ωB97M-V//ωB97X-D3(BJ) predicts that gaseous FeF2(CO)3 (name: tricarbonyldifluoroiron) has a Fe 3d character of the orbital vacated on vertical ionization of 90 %, a C 2p character of the orbital vacated on vertical ionization of 5 % and a r<sub>rms</sub> of the orbital vacated on vertical ionisation of 1.1 Å.
ωB97M-V//ωB97X-D3(BJ) predicts that gaseous Fe(CO)4 (name: tetracarbonyliron) (remark: a ground state's spin is unsure) has a Fe 3d character of the orbital vacated on vertical ionization of 54 %, a C 2p character of the orbital vacated on vertical ionization of 19 %, an O 2p character of the orbital vacated on vertical ionization of 9 %, a C 2s character of the orbital vacated on vertical ionization of 9 %, a Fe 4s character of the orbital vacated on vertical ionization of 4 % and a fraction of the vertically ionized orbital outside the occupied free-atom shells of 4 %.
ωB97M-V//ωB97X-D3(BJ) gives gaseous Fe(OH)2 (name: dihydroxoiron) a Fe 3d character of the orbital vacated on vertical ionization of 100 % and a r<sub>rms</sub> of the orbital vacated on vertical ionisation of 0.8 Å.
ωB97M-V//ωB97X-D3(BJ) predicts that gaseous Fe(CO)3(NMe3) (name: tricarbonyl(trimethylamine)iron) has a Fe 3d character of the orbital vacated on vertical ionization of 54 %, a C 2p character of the orbital vacated on vertical ionization of 22 %, an O 2p character of the orbital vacated on vertical ionization of 16 % and a r<sub>rms</sub> of the orbital vacated on vertical ionisation of 1.7 Å.
ωB97M-V//ωB97X-D3(BJ) gives gaseous Fe(C4H6)(CO) (name: (butadiene)(carbonyl)iron) (remark: spin-contaminated) a Fe 3d character of the orbital vacated on vertical ionization of 80 %, a C 2p character of the orbital vacated on vertical ionization of 12 %, an O 2p character of the orbital vacated on vertical ionization of 6 % and a r<sub>rms</sub> of the orbital vacated on vertical ionisation of 1.2 Å.